Ag3RhSc4 in #123
functional: r2SCAN meta-GGA
Sc 3d electron count per atom (filled states): 1.8
scandium 3d band centre (filled states only, Fermi level at zero): -1.99 eV
Rh 4d electron count per atom (filled states): 8.5
rhodium 4d band centre (filled states only, Fermi level at zero): -2.87 eV
Ag 4d electron count per atom (filled states): 9.7
silver 4d band centre (filled states only, Fermi level at zero): -5.39 eV

Ge3La2Mg6 in #189
functional: r2SCAN meta-GGA
Ge 4p electron count per atom (filled states): 3.9
germanium 4p band centre (filled states only, Fermi level at zero): -2.37 eV

Cu2MnSbO4 in P-3m1
functional: r2SCAN+U
Cu 3d electron count per atom (filled states): 9.5
copper 3d band centre (filled states only, Fermi level at zero): -1.89 eV
Mn 3d electron count per atom (filled states): 5.0
manganese 3d band centre (filled states only, Fermi level at zero): -3.89 eV
Sb 5s electron count per atom (filled states): 1.8
antimony 5s band centre (filled states only, Fermi level at zero): -7.57 eV

TiPt4Zn3 in Pmma
functional: r2SCAN meta-GGA
Ti 3d electron count per atom (filled states): 2.9
titanium 3d band centre (filled states only, Fermi level at zero): -2.89 eV
Pt 5d electron count per atom (filled states): 9.2
platinum 5d band centre (filled states only, Fermi level at zero): -3.71 eV
Zn 3d electron count per atom (filled states): 10
zinc 3d band centre (filled states only, Fermi level at zero): -7.53 eV

AsScTe in #129
functional: r2SCAN meta-GGA
Te 5s electron count per atom (filled states): 1.8
tellurium 5s band centre (filled states only, Fermi level at zero): -11.09 eV
Te 5p electron count per atom (filled states): 4.5
tellurium 5p band centre (filled states only, Fermi level at zero): -2.71 eV

K3Pb(HF2)F6 in C2/c
functional: r2SCAN meta-GGA
K 3p electron count per atom (filled states): 6.0
centroid of the occupied K 3p PDOS (E_VBM = 0): -8.99 eV
Pb 6s electron count per atom (filled states): 0.8
centroid of the occupied Pb 6s PDOS (E_VBM = 0): -5.73 eV
Pb 6p electron count per atom (filled states): 0.7
centroid of the occupied Pb 6p PDOS (E_VBM = 0): -2.57 eV

AsIrY2 in #38
functional: r2SCAN meta-GGA
Y 4d electron count per atom (filled states): 2.0
yttrium 4d band centre (filled states only, Fermi level at zero): -2.30 eV
Ir 5d electron count per atom (filled states): 8.2
iridium 5d band centre (filled states only, Fermi level at zero): -1.99 eV
As 4s electron count per atom (filled states): 1.5
arsenic 4s band centre (filled states only, Fermi level at zero): -11.07 eV

AlFeOsTa in #216
functional: r2SCAN meta-GGA
Ta 5d electron count per atom (filled states): 3.9
centroid of the occupied Ta 5d PDOS (E_VBM = 0): -3.40 eV
Fe 3d electron count per atom (filled states): 7.0
centroid of the occupied Fe 3d PDOS (E_VBM = 0): -1.67 eV
Os 5d electron count per atom (filled states): 7.1
centroid of the occupied Os 5d PDOS (E_VBM = 0): -3.20 eV

CFeGeMn2 in #12
functional: r2SCAN meta-GGA
Ge 4p electron count per atom (filled states): 3.3
germanium 4p band centre (filled states only, Fermi level at zero): -3.89 eV
C 2p electron count per atom (filled states): 3.6
carbon 2p band centre (filled states only, Fermi level at zero): -5.01 eV

NaO6PtTe in #163
functional: r2SCAN meta-GGA
Pt 5d electron count per atom (filled states): 7.3
platinum 5d band centre (filled states only, Fermi level at zero): -4.24 eV
Te 5s electron count per atom (filled states): 0.8
tellurium 5s band centre (filled states only, Fermi level at zero): -9.76 eV
Te 5p electron count per atom (filled states): 1.2
tellurium 5p band centre (filled states only, Fermi level at zero): -5.72 eV

FeGeV6 in #200
functional: r2SCAN meta-GGA
Ge 4p electron count per atom (filled states): 3.2
germanium 4p band centre (filled states only, Fermi level at zero): -3.96 eV

Cu12Ga2Zn5 in #12
functional: r2SCAN meta-GGA
Cu 3d electron count per atom (filled states): 9.8
copper 3d band centre (filled states only, Fermi level at zero): -3.31 eV
Zn 3d electron count per atom (filled states): 10
zinc 3d band centre (filled states only, Fermi level at zero): -7.71 eV
Ga 4s electron count per atom (filled states): 1.4
gallium 4s band centre (filled states only, Fermi level at zero): -6.89 eV

K2Mn2(SO4)3 in P213
functional: r2SCAN+U
O 2p electron count per atom (filled states): 5.0
centroid of the occupied O 2p PDOS (E_VBM = 0): -3.85 eV

FH4LiNO3P in #14
functional: r2SCAN+rVV10
H 1s electron count per atom (filled states): 0.5
centroid of the occupied H 1s PDOS (E_VBM = 0): -6.86 eV
F 2p electron count per atom (filled states): 5.6
centroid of the occupied F 2p PDOS (E_VBM = 0): -4.76 eV

BLuPt2 in #180
functional: r2SCAN meta-GGA
B 2p electron count per atom (filled states): 2.6
boron 2p band centre (filled states only, Fermi level at zero): -4.86 eV

CeS6Tl2U2 in #12
functional: r2SCAN+rVV10
Tl 6s electron count per atom (filled states): 1.9
thallium 6s band centre (filled states only, Fermi level at zero): -5.44 eV
Tl 6p electron count per atom (filled states): 0.8
Ce 5d electron count per atom (filled states): 1.7
Ce 4f electron count per atom (filled states): 1.2
cerium 4f band centre (filled states only, Fermi level at zero): -0.60 eV

ClO3SbTe in #62
functional: r2SCAN+rVV10
Sb 5s electron count per atom (filled states): 1.6
centroid of the occupied Sb 5s PDOS (E_VBM = 0): -5.60 eV
Sb 5p electron count per atom (filled states): 1.5
centroid of the occupied Sb 5p PDOS (E_VBM = 0): -3.39 eV
Te 5s electron count per atom (filled states): 1.4
centroid of the occupied Te 5s PDOS (E_VBM = 0): -8.42 eV

Al10CeMn2 in #63
functional: r2SCAN meta-GGA
Al 3p electron count per atom (filled states): 2.1
aluminum 3p band centre (filled states only, Fermi level at zero): -3.89 eV

Bi2Pb2Se5 in #164
functional: r2SCAN+rVV10
Se 4p electron count per atom (filled states): 4.5
centroid of the occupied Se 4p PDOS (E_VBM = 0): -2.39 eV

C13H15NO5 in #2
functional: r2SCAN+rVV10
C 2p electron count per atom (filled states): 2.7
centroid of the occupied C 2p PDOS (E_VBM = 0): -5.44 eV
H 1s electron count per atom (filled states): 0.6
centroid of the occupied H 1s PDOS (E_VBM = 0): -5.86 eV
O 2p electron count per atom (filled states): 4.5
centroid of the occupied O 2p PDOS (E_VBM = 0): -3.88 eV

RhIrIn2 in Pmmm
functional: r2SCAN meta-GGA
In 5p electron count per atom (filled states): 2.0
indium 5p band centre (filled states only, Fermi level at zero): -4.39 eV

Cu2InSn in #38
functional: r2SCAN meta-GGA
Cu 3d electron count per atom (filled states): 9.7
copper 3d band centre (filled states only, Fermi level at zero): -3.45 eV
In 5s electron count per atom (filled states): 1.4
indium 5s band centre (filled states only, Fermi level at zero): -5.26 eV
In 5p electron count per atom (filled states): 2.2
indium 5p band centre (filled states only, Fermi level at zero): -3.79 eV

Ga5In7 in #25
functional: r2SCAN meta-GGA
Ga 4p electron count per atom (filled states): 1.8
gallium 4p band centre (filled states only, Fermi level at zero): -3.86 eV

Gd2O4Zn in #12
functional: r2SCAN meta-GGA
Gd 5d electron count per atom (filled states): 1.2
centroid of the occupied Gd 5d PDOS (E_VBM = 0): -2.42 eV
Gd 4f electron count per atom (filled states): 7.1
centroid of the occupied Gd 4f PDOS (E_VBM = 0): -2.07 eV
Zn 3d electron count per atom (filled states): 9.9
centroid of the occupied Zn 3d PDOS (E_VBM = 0): -5.09 eV

HgLa2O2S2 in #137
functional: r2SCAN meta-GGA
O 2p electron count per atom (filled states): 4.7
centroid of the occupied O 2p PDOS (E_VBM = 0): -2.41 eV
S 3p electron count per atom (filled states): 4.9
centroid of the occupied S 3p PDOS (E_VBM = 0): -1.70 eV

FeSnF6·6H2O in #148
functional: r2SCAN+U+rVV10
Fe 3d electron count per atom (filled states): 6.2
centroid of the occupied Fe 3d PDOS (E_VBM = 0): -3.10 eV
Sn 5s electron count per atom (filled states): 0.5
centroid of the occupied Sn 5s PDOS (E_VBM = 0): -9.63 eV
Sn 5p electron count per atom (filled states): 0.7
centroid of the occupied Sn 5p PDOS (E_VBM = 0): -7.14 eV

Fr2CdTe2 in Ibam
functional: r2SCAN+rVV10
Cd 4d electron count per atom (filled states): 10
centroid of the occupied Cd 4d PDOS (E_VBM = 0): -7.97 eV
Te 5s electron count per atom (filled states): 1.9
centroid of the occupied Te 5s PDOS (E_VBM = 0): -9.79 eV
Te 5p electron count per atom (filled states): 5.2
centroid of the occupied Te 5p PDOS (E_VBM = 0): -0.96 eV

As4Hf2Ni2Pd2Ti in #6
functional: r2SCAN meta-GGA
Pd 4d electron count per atom (filled states): 9.2
palladium 4d band centre (filled states only, Fermi level at zero): -3.84 eV
As 4s electron count per atom (filled states): 1.5
arsenic 4s band centre (filled states only, Fermi level at zero): -12.33 eV
As 4p electron count per atom (filled states): 3.8
arsenic 4p band centre (filled states only, Fermi level at zero): -4.44 eV

Cs3Np2O9Sr in #156
functional: r2SCAN+U
O 2p electron count per atom (filled states): 4.7
centroid of the occupied O 2p PDOS (E_VBM = 0): -1.67 eV

PPd6Zn2 in #189
functional: r2SCAN meta-GGA
Pd 4d electron count per atom (filled states): 9.4
palladium 4d band centre (filled states only, Fermi level at zero): -2.88 eV
Zn 3d electron count per atom (filled states): 10
zinc 3d band centre (filled states only, Fermi level at zero): -7.00 eV
P 3p electron count per atom (filled states): 3.4
phosphorus 3p band centre (filled states only, Fermi level at zero): -5.52 eV

YMn2PN in Cmcm
functional: r2SCAN meta-GGA
N 2p electron count per atom (filled states): 4.2
nitrogen 2p band centre (filled states only, Fermi level at zero): -4.52 eV

Ag3OF in C2/m
functional: r2SCAN meta-GGA
Ag 4d electron count per atom (filled states): 9.8
silver 4d band centre (filled states only, Fermi level at zero): -3.09 eV
O 2p electron count per atom (filled states): 5.0
oxygen 2p band centre (filled states only, Fermi level at zero): -3.38 eV
F 2p electron count per atom (filled states): 5.7
fluorine 2p band centre (filled states only, Fermi level at zero): -4.61 eV